Simulation summary

gaseous Cr(CO)4⁺, sextet, cation of: tetracarbonylchromium by r2SCAN-D4//ωB97X-D3(BJ) (remark: a ground state's spin is unsure) => electronic energy of the quartet relative to the sextet -0.15 eV
the reaction Co(CO)* → Co* + CO* on Co/Si-terminated CoSi2(110) by harmonic transition-state theory on optB88-vdW//rev-vdW-DF2 (remark: the same calculation in rev-vdW-DF2 missed its lab check on barriers) => log10 of the forward rate constant in s⁻¹ (200 °C) 6.5, log10 of the forward rate constant in s⁻¹ (300 °C) 7.6, log10 of the forward rate constant in s⁻¹ (400 °C) 8.3, log10 of the backward rate constant in s⁻¹ (300 °C, per site at unit coverages) 5.7
Al_Zr + V_O complex at the (100)-plane 180° domain wall in Pca2₁ orthorhombic ZrO2, with the tetragonal pattern reversed and the polar layers in register, charge +1, defect at (0, 0, 0) and (0.25, -0.25, 0.25) of the non-polar parent's cell, 3-fold O site, one defect per 51 Å² of wall, wall moving with oxygen crossing the cation plane by HSE06 on r2SCAN+rVV10 geometries (remark: not checked against measurements) => barrier for the same area of wall without the defect 0.079 eV
alpha-quartz silica, C_O-C_O, charge +1, spin 1/2, about C1 symmetry, nucleus: Si with 3 O at 1.59 to 1.60 Å and 1 C at 1.88 Å, 3.08 Å from the atom with the most spin by HSE06 (remark: this charge is never the stable one; the isotropic part lacks core polarization) => isotropic ²⁹Si hyperfine coupling a -87.7 MHz, axial ²⁹Si hyperfine coupling b (A∥ = a + 2b) -7.92 MHz
an extra Mg atom in amorphous Ta4N5, relaxed from the largest voids, mean over sites by r²SCAN (remark: not checked against measurements; a learned potential made the glass; the glass settled further at some sites) => solution energy (against bulk Mg) -0.31 eV
Si(100)-(2×1), with one H on each dimer atom, reaction Mo(C6H6)2 → Mo(C6H6)* + C6H6, 1.18 nm² cell, gas at 10 Pa by transition-state theory on rev-vdW-DF2//r2SCAN+rVV10 (remark: this method missed its lab check on sticking probabilities; a lower path may exist; a structure isn't fully relaxed; other bonds change too; the saddle covers only part of the step) => log10 of the reaction probability per collision (250 °C) -13.5
bixbyite indium oxide (space group Ia-3, No. 206), Al_In, In site with 6 O ligands, mean bond length 2.18 Å, net spin moment 1 μB when the charge is +1 and 0 μB when it is 0, metastable geometry at charge +1 by DD-r2SCAN (remark: from an extrapolated curve; such barriers missed their lab check, and real ones can be far lower) => Marcus capture barrier (electron capture at charge +1) 0.48 eV
Nb7B6C3 (space group Cmmm, No. 65), r2SCAN-relaxed structure, a < c < b by HSE06 + Boltzmann transport with a constant mean free path (remark: the same calculation in r2SCAN missed its lab check; so anisotropic that a polycrystal's value can lie far from the mean) => ordinary weak-field Hall coefficient at 295 K (negative if electron-like) (field along a) -6.45 ×10⁻¹⁰ m³/C, ordinary weak-field Hall coefficient at 295 K (negative if electron-like) (field along b) -9.94 ×10⁻¹⁰ m³/C, ordinary weak-field Hall coefficient at 295 K (negative if electron-like) (field along c) -3.92 ×10⁻¹⁰ m³/C, ordinary weak-field Hall coefficient at 295 K (negative if electron-like) (averaged over directions) -6.77 ×10⁻¹⁰ m³/C
InGaZnO4 (space group P2/m), vacancy of In, Ga and Zn ordered in rows, charge -1, spin 1, on the In site with 6 O at a mean 2.19 Å, about C2h symmetry, nucleus: Ga with 5 O at 1.87 to 2.17 Å, 3.7 Å from the atom with the most spin, mean of 4 alike by PBEsol on HSE06 geometries (remark: this charge is never the stable one) => quadrupole coupling eQVzz/h of ⁶⁹Ga 8.39 MHz, net spin on the atom (in its Voronoi cell) -0.001 electrons
surface decomposition of CH3C(CH2)CH2* to CH3C(CH)CH2* + H* on the Al termination of RuAl(100) by harmonic transition-state theory on rev-vdW-DF2 (remark: this method missed its lab check on barriers) => log10 of the forward rate constant in s⁻¹ (200 °C) -0.9, log10 of the forward rate constant in s⁻¹ (300 °C) 1.6, log10 of the forward rate constant in s⁻¹ (400 °C) 3.3, log10 of the backward rate constant in s⁻¹ (300 °C, per site at unit coverages) 6.9
Ti3SiC2 (titanium silicon carbide) (space group P6_3/mmc, No. 194), Ru_i migration by r²SCAN => Bader charge of Ru (in the lowest state) -1.50 e, magnetic moment of Ru (in the lowest state) 0.0 μB, relaxation volume (in the lowest state) 12.3 Å³, shortest Ru-Si distance (in the lowest state) 2.28 Å, shortest Ru-Ti distance (in the lowest state) 2.52 Å
encounter complex of In(CH3)3 and SiH2 preceding the gas-phase insertion that yields In(SiH2CH3)(CH3)2, spin singlet by ωB97M-V//ωB97X-D3(BJ) (remark: not checked against measurements) => enthalpy at 298 K relative to the separated reactants -29.2 kJ/mol
Ne–Mn pair (neutral atoms, isolated), lowest state found, referenced to the free atoms by scalar-relativistic LDA (remark: not checked against measurements) => interaction energy (1.5 Å apart) 4.379 eV, interaction energy (1.6 Å apart) 2.762 eV, interaction energy (1.8 Å apart) 1.171 eV, interaction energy (2 Å apart) 0.551 eV, interaction energy (2.2 Å apart) 0.279 eV, interaction energy (2.4 Å apart) 0.140 eV
gas-phase dissociation CrO2HEt → CrO2H + C2H5 by B2GP-PLYP-D3(BJ)//ωB97X-D3(BJ) (remark: not checked against measurements; the double hybrid and the other functionals disagree; spin-contaminated) => bond dissociation energy at 0 K 4.87 eV
an adatom of C on free-standing monolayer phosphorene by HSE06 (remark: the same atoms are lower as another defect; not checked against measurements) => formation energy when neutral (from graphite) 3.16 eV
AlN (aluminum nitride), v_Al-H_i, charge -1, spin 1/2, about Cs symmetry, nucleus: N with 4 Al at 1.89 to 1.90 Å, 2.88 Å from the atom with the most spin by PBEsol on HSE06 geometries => isotropic ¹⁴N hyperfine coupling a 2.79 MHz, axial ¹⁴N hyperfine coupling b (A∥ = a + 2b) 2.19 MHz, net spin on the atom (in its Voronoi cell) 0.041 electrons
α-Al2O3(0001) following HF adsorption on the bare surface to θ = 5.1 nm⁻², removal of one surface atom as AlF3(g), periodic surface cell, 1.37 nm² in area by rev-vdW-DF2//r2SCAN+rVV10 (remark: not checked against measurements; a rebuilt layer, which a real surface needn't reach; an upper bound) => removal energy (at the easiest site found, with any ligands taken from the surface) 5.15 eV
MoP (space group P-6m2), free-standing 0.63 nm diameter [10-10] nanowire, 12 atoms per repeat, as Mo6P6 by RPBE on rescaled r2SCAN geometries (remark: not checked against measurements; partly reconstructed from the ideal cut) => excess energy over the bulk crystal (0 K) 1.077 eV/atom, excess energy per nominal surface area (0 K) 1.85 J/m²
ZrTi2H4 (space group Fd-3m, No. 227), at the r2SCAN equilibrium geometry by HSE06 + Boltzmann transport with a constant relaxation time (remark: the same calculation in r2SCAN missed its lab check on Hall coefficients for a constant mean free path; its Fermi surface is small, so slight doping could change this greatly; this method found a gap on its coarse mesh, which may be false) => ordinary weak-field Hall coefficient at 295 K (negative if electron-like) -295 ×10⁻¹⁰ m³/C
a-Al2O3/a-InGaZnO4 stack, In atom (bonded to 6 O at 2.08 to 2.42 Å; 3.3 Å from the defect's centre; 4.4 Å into the amorphous InGaZnO4 from the interface) at a Ga vacancy with added 2 H (charge -1; 2.0 Å into the amorphous InGaZnO4 from the interface) in a stack by HSE06 (remark: one small model of the interface; includes a wider rearrangement of the stack; a lower structure may be missing) => intrinsic-atomic-orbital (IAO) charge of In (ground state) 1.18 e
SrMgIn3 (space group I-4m2, No. 119), at the r2SCAN equilibrium geometry by r²SCAN => product ρλ of resistivity and mean free path (constant mean free path, along a) 20.8 ×10⁻¹⁶ Ω m², product ρλ of resistivity and mean free path (constant mean free path, along c) 45.3 ×10⁻¹⁶ Ω m², product ρλ of resistivity and mean free path (constant mean free path, from the conductivity's mean over directions) 25.4 ×10⁻¹⁶ Ω m²
hydroxylated wurtzite ZnO(0001) surface with 5.6 OH per nm² in bridge sites, surface Zn atom (bonded to 3 O, and to O of the adsorbate; 1.4 Å below the adsorbate-free surface's top heavy atom; one of 2 alike) beside reacted acetylacetone (enol) (split into C5H7O2 (on Zn) and H (on O)), surface coverage 0.92 nm⁻² by PBEsol ΔSCF on r2SCAN+rVV10 geometries (remark: the slab has an unscreened polarization field; the slab's own field lowers the top's lines by roughly 0.2 eV against the substrate's; its calibration, in a metal, may not carry over; other products may be lower) => core-level Zn 2p3/2 binding energy (from the vacuum level of the adsorbate-free surface, calibrated to one measured line) 1024.22 eV
amorphous In-Ga-Zn oxide (In:Ga:Zn = 10:1:1), O atom (bonded to 3 In at 2.09 to 2.18 Å), defect-free, quenched sample 1 by r²SCAN (remark: such values missed their lab check; a learned potential made the glass) => quadrupole coupling C_Q of ¹⁷O 4.62 MHz, field-gradient asymmetry η 0.38
Al(C2H5)F(ads) → Al(C2H5)(ads) + F(ads) on NiAl(110) with mixed Al/Ni termination by RPBE//rev-vdW-DF2 (remark: the top lies below the separated reactants or products) => activation barrier from the adsorbed reactant 0.61 eV